Calculated properties

cubic RaSbO$_3$ [Fm$\bar{3}$m] was studied in r²SCAN+rVV10, where its lowest optical vibration at Γ equals 89 cm⁻¹, its highest vibration at Γ, with the longitudinal shift equals 594 cm⁻¹ and its mean frequency of the polar vibrations equals 135 cm⁻¹. rhombohedral ScMg$_2$SbO$_6$ [R3] was studied in DFT-r2SCAN, where its volume equals 11.0 Å³/atom. Within DFT-HSE06, 1T-TiLiS$_2$ is found to have a calculated least direct gap of 1.50 eV. Within a learned potential, harmonic, on a structure that the potential relaxed and DFT didn't, rhombohedral ZrPbO$_3$ [R3m] is found to have a lowest optical phonon at Γ (negative if imaginary) by a learned potential of 89 cm⁻¹, a highest phonon at Γ without the LO shift by a learned potential of 586 cm⁻¹, a lowest phonon among the waves that double the cell (negative if imaginary) by a learned potential of -72 cm⁻¹, a most imaginary phonon (negative, or 0 if there is none) by a learned potential of -72 cm⁻¹ and a top of the phonon spectrum by a learned potential of 815 cm⁻¹. Within DFT-r2SCAN, orthorhombic Hf$_3$Ac$_2$O$_9$ [Pmma] is found to have a volume of 14.8 Å³/atom. tetragonal AlTlK$_2$S$_4$ [I$\bar{4}$] was studied in DFT-r2SCAN, where its calculated least direct gap equals 2.33 eV and its calculated band gap with spin-orbit coupling equals 2.34 eV. tetragonal BeCaSi [P4/nmm] was studied in DFT-r2SCAN, where its formation energy equals -0.35 eV/atom. cubic CuSeS [P2$_1$3] (wavelength: 633, thickness: 200) was studied in DFT-PBEsol, where its least plasma energy over polarisations equals 3.87 eV, its reflectance at 633 nm equals 31 %, its plasmonic quality −ε1/ε2 at 633 nm equals 0.00, its lightness L* equals 68, its redness a* equals -8 and its yellowness b* equals -4. Within r²SCAN+D4, PSCl [Cmce] is found to have a formation energy of -0.45 eV/atom. rhombohedral Al$_2$Zn$_3$Te$_6$ [R3] was studied in AMSET (r²SCAN's bands fitted to HSE06's, with spin-orbit coupling), where its Seebeck coefficient with 10¹⁹ electrons per cm³ at 300 K by AMSET equals -419 μV/K, its rate at which polar phonons scatter electrons in the pure crystal at 300 K equals 47.8 per ps and its share of polar phonons in the pure crystal's scattering of electrons at 300 K equals 84 %. Within DFT-r2SCAN, tetragonal Zn$_2$Pd$_2$Ca [I4/mmm] is found to have a volume of 18.3 Å³/atom. Within DFT-r2SCAN, hexagonal WBe$_3$N$_4$ [P6$_3$mc] is found to have a net magnetic moment of 0.00 μB/atom. Within r²SCAN+D4, monoclinic POBr$_9$ [P2$_1$/m] is found to have a calculated Kane energy of the transition across the least direct gap of 0.01 eV. Within DFT-r2SCAN, hexagonal VPdS$_2$ [P6$_3$/mmc] is found to have a volume of 15.9 Å³/atom. Within strained cells' stresses (r²SCAN+rVV10), NaAsTe2 [R-3m] (temperature: 600, carriers: holes, doping: 19) is found to have a longitudinal modulus, as AMSET was given it of 68 GPa. hexagonal YF$_3$ [P6$_3$/m] (temperature: 300) was studied in DFT-r2SCAN, where its lattice thermal conductivity in its best direction at 300 K by the Boltzmann equation in r2SCAN equals 10.22 W/(m K), its lattice thermal conductivity in r2SCAN at 300 K in the worst direction equals 5.82 W/(m K), its ratio of the lattice thermal conductivity in r2SCAN at 300 K in the best direction to that in the worst equals 1.8, its mean lattice thermal conductivity with one isotope of each element at 300 K by the Boltzmann equation in r2SCAN equals 7.29 W/(m K), its mean width of the phonons, as a share of their frequency, at 300 K by the Boltzmann equation in r2SCAN equals 2.0 % and its free path beyond which half of the heat is carried at 300 K by the Boltzmann equation in r2SCAN equals 21.1 nm. stannite ZnCu$_2$SiTe$_4$ was studied in DFT-HSE06, where its calculated least direct gap equals 1.16 eV, its density equals 5.64 g/cm³ and its energy above competing phases equals -7 meV/atom. When it is measured, the band gap is 1.47 eV (stannite, 300 K, direct) and the density is 5.77 g/cm³ (stannite, 300 K, X-ray). Within DFT-r2SCAN, tetragonal GaMoIr$_2$ [I4/mmm] (remark: the magnetic order is undecided) is found to have a largest atomic moment of 0.83 μB, a magnetisation of 0.23 T, a size of the spin polarisation at Fermi level of 70 % and a lead of parallel spins over the best other order of 0.5 meV per magnetic atom. Within r²SCAN+rVV10, TlInSe2 [P2/m] is found to have a density of 7.46 g/cm³ and a cohesive energy of 3.23 eV/atom. Measurements on TlInSe2 (tetragonal, I4/mcm) find a density of 7.18 g/cm³ (single crystal, 293 K). Within PBEsol with the coupling to phonons, cubic BiZr$_3$ [Pm$\bar{3}$n] is found to have a Sommerfeld coefficient γ of 32.61 mJ/(mol K²). hexagonal BiF$_3$ [P6$_3$/mmc] was studied in DFT-r2SCAN, where its formation energy equals -2.57 eV/atom. In the lab, BiF3 (phase not stated) shows a formation enthalpy of -910.8 kJ/mol (298 K). YScAu2Si2 [P-6m2] was studied in DFT-r2SCAN, where its energy above competing phases equals -2 meV/atom and its states at Fermi level equals 0.19 per eV per atom. Heusler LiAg2In [Fm-3m] was studied in DFT-r2SCAN, where its phonon-limited resistivity at 300 K equals 7.6 μΩ cm. cubic HfGe [Fm$\bar{3}$m] was studied in DFT-r2SCAN, where its net magnetic moment equals 0.00 μB/atom.